First-principles data

When ordered Ge0.375Si0.625 (Pm) (-1.6% strain applied along the [100] axis) is calculated with PBE, the maximum first-shell bond length around germanium is 2.485 Å and the average strain perpendicular to the loading direction is 0.291 %. We ran PBEsol on iron germanide (FeGe2) (Fmmm) (ε_biax = -2% in the (001) plane) and found that its maximum first-shell bond length around germanium is 3.052 Å and its lattice strain perpendicular to the (001) planes is 1.181 %. We ran PBEsol on NbTa2Ge3Si3 (C2) (+1% strain applied along the [100] axis) and found that its maximum first-shell bond length around germanium is 2.865 Å and its average strain perpendicular to the loading direction is -0.172 %. We ran PBEsol on ordered Si0.5Ge0.5 (Cm) (under an applied pressure of 1 GPa) and found that its maximum first-shell bond length around germanium is 2.449 Å and its volumetric strain is -1.179 %.